{"formula": "orthorhombic AuCaSi3Sr", "sg": "Fmmm, No. 69", "xc": "r2SCAN", "ρλ product along the least favorable axis [×10⁻¹⁶ Ω m²]": 115}
{"formula": "monoclinic Au3Sr6Zn", "sg": "P21/m, No. 11", "xc": "r2SCAN", "ρλ product along the least favorable axis [×10⁻¹⁶ Ω m²]": 55.0}